Simulation summary

TM predicts that zirconium gold germanide (ZrAuGe$_{2}$) in P4/mmm has an enthalpy of formation of -0.5 eV/atom.
GGA-PBEsol gives strontium calcium bismuth oxide (Sr$_{2}$Ca$_{3}$Bi$_{2}$O$_{2}$) in P-4m2 (remark: doubtful) an average high-frequency dielectric constant of 9.677 and a mean long-wavelength refractive index of 3.111.
LDA (VWN) gives cesium rubidium lithium selenide (CsRbLi$_{2}$Se$_{2}$) in P4mm a calculated direct band gap of 2.103 eV.
optB86b-vdW predicts that silver zinc aluminum selenide (AgZn$_{2}$AlSe$_{4}$) in I-42m has a hole conductivity effective mass (directional harmonic mean) of 0.273 m_0.
GGA-PBEsol predicts that intermetallic Nb$_{3}$Cu$_{2}$ in I4/mmm has a c$_{33}$ of 297.4 GPa, a c$_{44}$ of 58.91 GPa, a Poisson's ratio ν$_{H}$ in the Hill approximation of 0.342, a longitudinal acoustic velocity (polycrystalline average) of 5.442 km/s, an aggregate shear-wave velocity V$_{S}$ of 2.665 km/s and a θ$_{D}$ from the mean sound velocity of 359.0 K.
r2SCAN+rVV10 gives V4C3 in R-3m (remark: doubtful: it includes the strain energy of another functional's geometry) an E − E(Cmmm) of -6.30 meV per atom.
r²SCAN gives TiSi$_{3}$C$_{4}$ in P3m1 (at 7.5 GPa) a lattice parameter along the a axis of 3.091 angstrom, a c-axis lattice parameter of 10.29 angstrom, a volumetric mass density of 3.515 g/cc, a mean nearest-neighbour (NN) spacing of 1.885 angstrom, a shortest Si–neighbor distance in the first coordination shell of 1.858 angstrom and a maximum first-shell Si–neighbour separation r$_{max}$ of 1.886 angstrom.
GGA-PBEsol gives SrHN in I4mm a K$_{0}$ of 62 GPa.
PET-OMat-S (machine-learned potential) gives titanium gallium nitride (Ti$_{2}$GaN) in R-3m a VRH shear modulus G of 82.62 GPa, a Hill Young's modulus E$_{H}$ of 207.7 GPa, a c$_{11}$ of 260.7 GPa, a c$_{12}$ of 73.13 GPa, a c$_{13}$ of 83.74 GPa and a c$_{33}$ of 279.1 GPa.
GGA-PBEsol gives intermetallic Hf$_{4}$CuGa in I422 an electronic DOS in a window of about ±0.2 eV centered on the Fermi energy of 0.959 states/eV per atom, a VRH shear modulus G of 42.52 GPa, a Hill Young's modulus E$_{H}$ of 114.8 GPa, a c$_{11}$ of 190.5 GPa, a c$_{12}$ of 85.13 GPa and a c$_{13}$ of 107.4 GPa.
GGA-PBEsol predicts that vanadium molybdenum silicide (V$_{3}$MoSi$_{2}$) in Cmmm has a lowest optical phonon frequency at Γ (imaginary shown as negative) of 127.1 cm-1.
r²SCAN gives cesium sodium indium hydride (Cs$_{2}$NaInH$_{6}$) in Fm-3m a lattice parameter along the a axis of 8.854 angstrom, a volumetric mass density of 3.920 g/cc, a mean nearest-neighbour (NN) spacing of 2.256 angstrom, a shortest In–neighbor distance in the first coordination shell of 1.975 angstrom and a maximum first-shell In–neighbour separation r$_{max}$ of 1.975 angstrom.